According to PBEsol, trigonal LaLi3Sb2 (P-3m1) (remark: without LO-TO splitting) has a highest-frequency Γ mode without LO–TO splitting of 379 cm-1.